S diffusion along the Σ5 (310)[001] symmetric tilt grain boundary in fcc Cu | PBEsol (remark: the same calculation in r2SCAN missed its lab check) | segregation energy from its most stable site in bulk Cu (negative if bound): -0.93 eV